Formula; Space group; experimental value; Method; Remark; Result
rock-salt NiO; -; formation enthalpy = -240 kJ/mol, or -1.24 eV/atom (cubic, 298 K); r2SCAN; -; formation enthalpy -1.17 eV atom⁻¹
Li₇SbSe₂(103) surface; I4/mmm; -; r2SCAN; -; IP 2.84 eV
manganese chromium vanadium telluride MnCr₂VTe₆; R3̄; -; SCAN; -; net magnetic moment μ 1.21 Bohr magnetons per atom
molybdenum oxide Mo₂O₅; Cccm; -; r²SCAN+U; -; net magnetic moment μ 0.00 Bohr magnetons per atom
barium yttrium phosphide Ba₃Y₂P₄; R32; -; r2SCAN; -; net magnetic moment μ 0.00 Bohr magnetons per atom
copper platinum scandium oxide CuPt₂ScO₆; Cm; -; r2SCAN; -; "maximum local magnetic moment 0.61 Bohr magnetons; saturation magnetization 0.00 T; absolute spin polarisation at the Fermi level 0.00 %; min(E_non-FM) − EFM -6 meV per magnetic atom"
Li₆ZnV₃O₃H₆F₂₃; P3; -; HSE06; -; net magnetic moment μ 0.00 Bohr magnetons per atom
cobalt indium phosphide Co₃In₃P₄; Pmn2₁; -; r²SCAN+rVV10; the magnetic order is undecided; net magnetic moment μ 0.02 Bohr magnetons per atom